## a-InGaZnO4 cooled at a rate of 3 × 10¹² K/s, O atom (bonded to 1 In, 1 Ga and 2 Zn; 3.57 Å from the defect) at interstitial H (charge +1; as a hydroxyl; nearest metals Zn at 2.4 Å, Zn at 2.5 Å, In at 2.7 Å, Ga at 2.7 Å and Zn at 2.8 Å)
r2SCAN meta-GGA results
remark: not checked against measurements; a learned potential made the glass; includes a lasting rearrangement of the glass; without the cell's charged background, about 0.2 eV higher per unit of positive charge; with the core hole its sign may differ
initial-state O 1s binding energy relative to the average for oxygen in the defect-free film: 0.05 eV
initial-state chemical shift of the O 1s XPS binding energy from the same atom's defect-free value: -0.06 eV